{"formula": "ZrIrP", "sg": "P31m", "case": "Fe substituting for Ir, 1 in 9", "xc": "r²SCAN+rVV10", "remark": "doubtful: it includes the strain energy of another functional's geometry", "substitution energy [eV]": 0.37}
{"formula": "Ti2InN", "sg": "R-3m", "case": "Sn substituting for In, 1 in 7", "xc": "r²SCAN", "substitution energy [eV]": 0.22}